Calculated properties

## LaIr2Si2 [P4/nmm], r2SCAN structure
PBEsol results
mean Fermi velocity: 4.45 ×10⁵ m/s

## alpha-WP2, structure optimized with r2SCAN, axes chosen so that a > c > b
r2SCAN with spin–orbit coupling results
mean Fermi velocity: 4.43 ×10⁵ m/s

## CrB-type VB [Cmcm, No. 63], r2SCAN-optimized geometry with lattice parameters c < a < b
PBEsol results
mean Fermi velocity: 4.49 ×10⁵ m/s

## CaAg2Ge2 [I4/mmm, No. 139], geometry optimized at the r²SCAN level
LAK results
mean Fermi velocity: 9.28 ×10⁵ m/s

## ScCu2 [I4/mmm, No. 139], geometry optimized at the r²SCAN level
HSE06 results
mean Fermi velocity: 7.57 ×10⁵ m/s

## La5Ni6In11 [Cmmm, No. 65], r2SCAN-optimized geometry with lattice parameters c < a < b
r2SCAN with spin–orbit coupling results
mean Fermi velocity: 3.55 ×10⁵ m/s

## BaCdGe [P63/mmc, No. 194], geometry optimized at the r²SCAN level
LAK results
remark: its Fermi surface is small, so slight doping could change this greatly
mean Fermi velocity: 4.02 ×10⁵ m/s

## Hf5ZnSb3 [P63/mcm, No. 193], geometry optimized at the r²SCAN level
LAK results
mean Fermi velocity: 4.21 ×10⁵ m/s

## pyrite-type CuS2, geometry optimized at the r²SCAN level
r2SCAN results
mean Fermi velocity: 5.10 ×10⁵ m/s

## Ca2Ir2Si [C2/c, No. 15], structure optimized with r2SCAN, axes chosen so that a > c > b
LAK results
mean Fermi velocity: 5.06 ×10⁵ m/s

## RhP3 [Im-3, No. 204], geometry optimized at the r²SCAN level
r2SCAN results
remark: its Fermi surface is small, so slight doping could change this greatly
mean Fermi velocity: 3.97 ×10⁵ m/s

## CsCl-type LaIn, geometry optimized at the r²SCAN level
r2SCAN results
remark: the lattice has imaginary phonons at 295 K in one or more functionals
mean Fermi velocity: 6.66 ×10⁵ m/s

## LuCuAs2 [P4/nmm, No. 129], geometry optimized at the r²SCAN level
PBEsol results
mean Fermi velocity: 10.9 ×10⁵ m/s

## β-MgAgSb, geometry optimized at the r²SCAN level
LAK results
mean Fermi velocity: 6.81 ×10⁵ m/s

## LaIr2 [Fd-3m, No. 227], geometry optimized at the r²SCAN level
LAK results
mean Fermi velocity: 3.97 ×10⁵ m/s

## LiMgAuSn [F-43m, No. 216], geometry optimized at the r²SCAN level
r2SCAN with spin–orbit coupling results
remark: the lattice has imaginary phonons at 295 K in one or more functionals
mean Fermi velocity: 8.92 ×10⁵ m/s

## Nb4N5 [I4/m, No. 87], geometry optimized at the r²SCAN level
r2SCAN results
mean Fermi velocity: 7.89 ×10⁵ m/s

## Mg3Pd [P63/mmc], r2SCAN structure
LAK results
mean Fermi velocity: 9.41 ×10⁵ m/s

## Pt5CdAs [P4/mmm, No. 123], geometry optimized at the r²SCAN level
PBEsol results
mean Fermi velocity: 5.66 ×10⁵ m/s

## hexagonal Ni2P, geometry optimized at the r²SCAN level
PBEsol results
mean Fermi velocity: 3.49 ×10⁵ m/s

## Hf2GaSb3 [P-4m2], r2SCAN structure
LAK results
mean Fermi velocity: 7.48 ×10⁵ m/s

## LiNi2Sn [Fm-3m, No. 225], geometry optimized at the r²SCAN level
r2SCAN results
remark: the lattice has imaginary phonons at 295 K in one or more functionals
mean Fermi velocity: 6.29 ×10⁵ m/s

## Li3Au [Fm-3m, No. 225], geometry optimized at the r²SCAN level
PBEsol results
remark: the lattice has imaginary phonons at 295 K in one or more functionals
mean Fermi velocity: 8.71 ×10⁵ m/s

## Pt5Al3 [Pbam, No. 55], r2SCAN-optimized geometry with lattice parameters c < a < b
r2SCAN results
mean Fermi velocity: 5.76 ×10⁵ m/s